First-principles data

gaseous SbH2(NH2), name: amidodihydridoantimony by PBE0-D3(BJ)//ωB97X-D3(BJ) (remark: not checked against measurements) → vertical ionization energy 9.42 eV, adiabatic IP 8.45 eV